DFT results

K2LiMnH6 [#164]; r2SCAN+rVV10; electron effective mass m*: 1.41 m_0
Pt3Nb2S8 [P-3m1]; rVV10; electron effective mass m*: 1.07 m_0
BaBi2Sc2Se7 [#155]; r²SCAN; electron effective mass m*: 1.96 m_0
Ag2ZnI4 [Aem2]; GGA-PBEsol; electron effective mass m*: 0.22 m_0
Y2O2Te [I4/mmm], +2% biaxial strain in the (110) plane; HSE (remark: doubtful); electron effective mass m*: 1.30 m_0
NiN4H6O4 [#12], at p = 2 GPa; rev-vdW-DF2 (remark: doubtful); electron effective mass m*: 1.94 m_0
Cs2NaScCl6 double perovskite [Fm-3m], -1% biaxial strain in the (001) plane; GGA-PBEsol (remark: doubtful: the result may have an error that comes from the set-up or the analysis); electron effective mass m*: 2.62 m_0
TlRbK2Cl4 [#10]; GGA-PBEsol; electron effective mass m*: 0.65 m_0
KB2AsO6 [#148], keeping the KB2SbO6 lattice; GGA-PBEsol; electron effective mass m*: 1.11 m_0
C6H3F3 [C2/c], at 3 GPa; DFT-LDA; electron effective mass m*: 2.78 m_0
KYHfTiO6 [F-43m]; r²SCAN; electron effective mass m*: 0.55 m_0
YGaF6 [#225]; AK13; electron effective mass m*: 0.72 m_0
Ca2As2O7 [#2]; GGA-PBEsol; electron effective mass m*: 0.51 m_0
NbI5 [#2], at p = 2 GPa; r2SCAN+D3(BJ); electron effective mass m*: 1.36 m_0
NaLiZnS2 [P3m1]; HSE; electron effective mass m*: 0.23 m_0
GeIBr2 [#12]; HSE06+D3; electron effective mass m*: 1.02 m_0
Cu2TiSe2Te [#44], (001) in-plane biaxial strain of -3%; mBJ; electron effective mass m*: 1.06 m_0
CF-type CaAl2O4, at p = 12 GPa; GGA-PBEsol; electron effective mass m*: 0.80 m_0
Al2B4As3PSb2 [Cm], +3% uniaxial strain along [010]; GGA-PBEsol (remark: doubtful: the gap is so narrow that the bands may be inverted); electron effective mass m*: 0.33 m_0
LiLa2NbO6 [#146]; HSE; electron effective mass m*: 2.08 m_0
Ruddlesden-Popper Sr2TiO4 [I4/mmm], +1.5% shear strain between [110] and [001]; GGA-PBEsol (remark: doubtful); electron effective mass m*: 0.59 m_0
YSCl [#59]; HSE06+D3 (remark: doubtful); electron effective mass m*: 0.72 m_0
MgIn2HfO6 [#148]; r²SCAN; electron effective mass m*: 0.35 m_0
InAl4AsSb4 [#44], keeping the GaAl4AsSb4 lattice; optPBE-vdW; electron effective mass m*: 0.18 m_0
Y2SeO6 [I-42m]; revTPSS; electron effective mass m*: 0.70 m_0